Simulation summary

Formula; Space group; System; Theory; Remark; Surface energy [J/m2]; experimental value
Sc3InAlN5; Imm2; (010) surface, 9.0 Å film; PBEsol; -; 1.11; -
CdZnSSe; P3m1; (11-20) surface, 8.2 Å film; r2SCAN; doubtful: it includes the strain energy of another functional's geometry; 0.26; -
(010) monoclinic RbAuBr3 surface; No. 12; 7.5 Å thin film; PBEsol+D3; doubtful: it includes the strain energy of another functional's geometry; 0.30; -
CsGaSe3; P21/c; (010) surface, 19.2 Å film; PET-OMAD-S (machine-learned potential); -; 0.10; -
ScAlN2; P3m1; (11-20) surface, 6.7 Å film; PET-OMAD-S (machine-learned potential); -; 1.54; -
(0001) 2H-Au surface; -; 12.2 Å thin film; SevenNet-0 (machine-learned potential); -; 0.70; Au (fcc, Fm-3m): mean surface energy = 1.4 J/m²
In; I4/mmm; (100) surface, 15.4 Å film; r2SCAN; -; 0.42; In (I4/mmm): mean surface energy = 0.674 J/m² (high temperature, near melting point)
(10-10) trigonal TaNbC2 surface; No. 164; 10.8 Å thin film; SevenNet-0 (machine-learned potential); -; 2.09; -
NaInSeTe; C2/m; (100) surface, 4.0 Å film; PET-OMAD-S (machine-learned potential); -; 0.15; -
(11-20) rhombohedral RbLaO2 surface; No. 166; 5.6 Å thin film; PBE; -; 0.82; -
A-type Y2O3; P-3m1; (0001) surface, 5.8 Å film; LDA (VWN); doubtful: it includes the strain energy of another functional's geometry; 1.12; Y2O3 (cubic, Ia-3): mean surface energy = 1.66 J/m² (surface enthalpy)
InGa2P3; P63mc; (10-10) surface, 3.4 Å film; PBEsol; -; 0.55; -
LiInO2; R-3m; (11-20) surface, 7.9 Å film; r2SCAN; doubtful: it includes the strain energy of another functional's geometry; 1.57; -
(110) tetragonal NbWCr2N2 surface; No. 99; 8.5 Å thin film; MACE-MPA-0 (machine-learned potential); -; 1.69; -
rhombohedral Bi; R-3m; (11-20) surface, 9.1 Å film; MACE-MPA-0 (machine-learned potential); -; 0.26; Bi (phase not stated): mean surface energy = 0.521 J/m² (512 K, in vacuum or argon)
In2GaAl2As5; R3m; (11-20) surface, 6.2 Å film; PBE+D3(BJ); doubtful: it includes the strain energy of another functional's geometry; 0.82; -
(110) cubic ZnTe surface; No. 216; 13.1 Å thin film; PBEsol; doubtful: it includes the strain energy of another functional's geometry; 0.41; surface energy = 0.56 J/m² ((110) face, fracture energy, fracture experiments)
(001) monoclinic IrCoGeSi surface; No. 4; 4.7 Å thin film; PBEsol; -; 1.59; -
(11-20) trigonal Ba2OS surface; No. 156; 6.9 Å thin film; PET-OMAD-S (machine-learned potential); -; 0.24; -
(10-11) ilmenite-type KSbO3 surface; -; 18.2 Å thin film; r2SCAN+D3(BJ); doubtful: it includes the strain energy of another functional's geometry; 0.90; -
(010) monoclinic InGa2Al2As5 surface; No. 8; 8.2 Å thin film; r2SCAN; doubtful: it includes the strain energy of another functional's geometry; 0.71; -
(11-20) rhombohedral Sc3InN4 surface; No. 166; 4.9 Å thin film; PET-MAD-S 1.6 (machine-learned potential); -; 2.91; -
(001) monoclinic NaSbO2 surface; No. 15; 4.4 Å thin film; PBEsol; -; 0.40; -
(10-10) wurtzite AlN surface; -; 13.5 Å thin film; LDA; -; 2.49; -
(11-20) PdCoO2 delafossite surface; -; 5.6 Å thin film; SevenNet-0 (machine-learned potential); -; 0.66; -
(11-20) trigonal GaAlN2 surface; No. 156; 7.9 Å thin film; PET-OMAD-S (machine-learned potential); -; 2.08; -
(11-20) rhombohedral CuInSe2 surface; No. 160; 8.3 Å thin film; PBE; -; 0.26; -
NbTa2O6; P-3m1; (10-10) surface, 6.3 Å film; r2SCAN; -; 0.67; -
(010) orthorhombic PdNiGe2 surface; No. 26; 12.0 Å thin film; BLYP; doubtful: it includes the strain energy of another functional's geometry; 0.82; -
γ-CuI; F-43m; (110) surface, 4.2 Å film; PBEsol; -; 0.16; -
(11-20) trigonal SrCdAlSi2 surface; No. 156; 6.5 Å thin film; PET-OMat-S (machine-learned potential); -; 0.58; -
Mg3Zn2O5; I4/mmm; (110) surface, 8.5 Å film; PBEsol; -; 0.90; -